Computed values

DLPNO-CCSD(T)/CBS//B3LYP-D4 plus ωB97M-V/SMD solvation predicts that the cleavage of the Si–O bond by HF in water for the Si(OSiH3)F2-OSiH3 cluster model of SiO2 (with 3 extra explicit water molecules and 1 M etchant, via an associative route other than the lowest route identified) (remark: this method missed its lab check) has an overall free-energy barrier ΔG‡ (25 °C, largest climb from the reactants or any earlier minimum) of 65.6 kJ/mol. LC-ωPBE-D3(BJ)/SMD//B3LYP-D4 gives the aqueous cleavage of the B-O bond of [B(OH)3-OSiH3]⁻ (a cluster model of borosilicate glass) by acid hydrolysis with H3O⁺ (3 extra explicit H2O, [etchant] = 1 M, dissociative mechanism) (remark: this method missed its lab check) an overall free-energy barrier ΔG‡ (25 °C, largest climb from the reactants or any earlier minimum) of 32.6 kJ/mol and a per-bond log10 TST rate (rate in s⁻¹) for 1 M etchant at T = 25 °C of 7.1. PBE0-D3(BJ)/SMD//B3LYP-D4 predicts that the aqueous cleavage of the Si-N bond of Si(NHSiH3)2(NH2)-NHSiH3 (a cluster model of silicon nitride) by F⁻ (3 further explicit waters, etchant at 1 mol/L, associative path) (remark: this method missed its lab check; ωB97M-V's Si-N barriers are far below those from measured etch rates) has an overall free-energy barrier ΔG‡ (25 °C, largest climb from the reactants or any earlier minimum) of 83.0 kJ/mol and a per-bond log10 TST rate (rate in s⁻¹) for 1 M etchant at T = 25 °C of -1.7. ωB97M-V/C-PCM//B3LYP-D4 gives the aqueous GeH3-H + OH⁻ reaction (Ge-H bond broken) (extra explicit waters: 3, etchant: 1 M, mechanism: direct (no adduct), path: alternative to the lowest found) (remark: this method missed its lab check; ωB97M-V's barriers for Ge and SiGe are far above those from measured etch rates) an overall free-energy barrier ΔG‡ (25 °C, largest climb from the reactants or any earlier minimum) of 131.0 kJ/mol.